Calculated properties

Sr2Sn in Pnma (temperature: 300, carriers: electrons, doping: 19) was studied in DFT (r2SCAN), where its polar phonon effective energy ħω_eff equals 15 meV and its longitudinal elastic constant supplied to AMSET equals 48 GPa.
Within G0W0 from r²SCAN, before the exciton, rhombohedral Al1 Mg2 Nb1 O6 in R3 is found to have a calculated fundamental gap from G0W0 without electron–hole interaction of 6.12 eV.
Within DFT (r2SCAN), tetragonal silver niobate (AgNbO3) in I4_1 is found to have a ΔH_f of -1.95 eV atom⁻¹.
Within DFT (r2SCAN), a cubic Al3 Mn2(310) slab in P4_132 is found to have a WF of 4.21 eV.
Within hybrid DFT (HSE06), trigonal Ga3 Mo1 O6 in P-3m1 is found to have a calculated band-gap energy of 1.62 eV.
tetragonal C1 Fe1 Tb1 in P4_2/mmc was studied in DFT (r2SCAN), where its volumetric mass density equals 7.82 g/cm3 and its N(E_F) equals 0.174 per eV per atom.
Within r²SCAN+rVV10, trigonal Cu6 Ge6 Lu1 Y5 in P31m is found to have a shear modulus G of 55 GPa and a modulus of elasticity of 138 GPa.
Within DFT (PBEsol), Zr3O in P6222 is found to have a net magnetization of 0.00 μB per atom.
monoclinic Al2 H4 O9 Si2 in Cc was studied in r²SCAN+rVV10, where its shear modulus G equals 26 GPa and its modulus of elasticity equals 68 GPa. Experimentally, Al2 H4 O9 Si2 (kaolinite, P1) has a shear modulus of 19.7 GPa and a Young's modulus of 51.97 GPa.
Mn3Pt in P63/mmc was studied in r²SCAN+DMFT at 600 K with a fixed double counting, where its spectral weight on magnetic ions normalised to the total at the poorer edge of the DMFT energy gap, assigned 0 if there is no gap or a broad band sets it equals 0.00 %.
trigonal Mg2 Sc2 Se5 in P-3m1 was studied in r²SCAN+rVV10, where its ΔH_f equals -1.60 eV atom⁻¹.
Within derived from the RPA on the spins' coupling (on r²SCAN+U's orbitals), orthorhombic cobalt ferrite (CoFe2O4) in Imma is found to have an abs(ΔE_RPA) between FM and the lowest-lying non-FM ordering of 204 meV per magnetic atom.
Within r²SCAN+rVV10, monoclinic Ni2 Si1 Te4 in P2_1/m is found to have a volumetric mass density of 6.35 g/cm3, an E_compound − E_competing phases of 70 meV atom⁻¹, an E_coh of 3.70 eV atom⁻¹ and a N(E_F) of 0.27 per eV per atom.
Within G0W0 from HSE06 with spin-orbit coupling, rock-salt GeSe in Fm-3m is found to have an E_inv (G0W0, negative for inverted bands) of 0.11 eV, a G0W0 class margin of 0.11 eV and a lasting inversion energy from one-shot GW of 0.11 eV.
SrZnNiO3 in P4/mmm was studied in r²SCAN+U (remark: the magnetic order is undecided), where its net magnetization equals 0.00 μB per atom.
a rutile ruthenium(IV) oxide(110) slab was studied in DFT (r2SCAN), where its surface energy equals 1.25 J/m2.
Within hybrid DFT (HSE06), MnSe2 in Pnnm is found to have a calculated band-gap energy of 0.43 eV.
Sc4B3Bi in Cm was studied in DFT (r2SCAN), where its volume per atom equals 16.8 A^3/atom.
Within DFT (r2SCAN), tetragonal As4 Ba2 Be5 Mn2 Ni8 Si1 in I4/mmm is found to have a calculated band-gap energy of 0.00 eV.
tetragonal Se2 Sn1 Zn1 in I4/mcm was studied in r²SCAN+rVV10, where its volume per atom equals 22.3 A^3/atom.
Within DFT (r2SCAN), rhombohedral Co5 Ge1 in R32 is found to have a shear modulus G of 51 GPa and a modulus of elasticity of 142 GPa.
CrTc2O2F7 in C2/c was studied in r²SCAN+U, where its volumetric mass density equals 4.54 g/cm3 and its E_compound − E_competing phases equals 2 meV atom⁻¹.
Within DFT (r2SCAN), a cubic F6 Ge1 Pd1(100) slab in Fm-3m is found to have a VBM depth below vacuum of 8.59 eV.
tetragonal Al1 Au1 Si2 in P4/nmm was studied in DFT (r2SCAN), where its volumetric mass density equals 6.68 g/cm3, its E_compound − E_competing phases equals 285 meV atom⁻¹, its E_coh equals 4.01 eV atom⁻¹ and its N(E_F) equals 0.27 per eV per atom.